1. ML α-In2Se3, at -2% biaxial strain, in a form with sixfold metals and the middle anion moved towards a lower metal, on the polar form's lattice: r²SCAN (remark: not checked against measurements) energy measured from that of the polar configuration 5.91 meV per 5-atom cell
2. single-layer Ga2Se3 with an α-In2Se3-type structure, at -1% biaxial strain, in a form that is polar, but stacked as AbBaC, on the polar form's lattice: PBEsol (remark: not checked against measurements; the gap closes away from the polar form, so it's sensitive to the k-mesh) energy measured from that of the polar configuration 13.83 meV per 5-atom cell